First-principles data

PBEsol predicts that GeNiSm [P4/nmm] (remark: 4f moments left out) has a net magnetization of 0.00 μ_B/atom.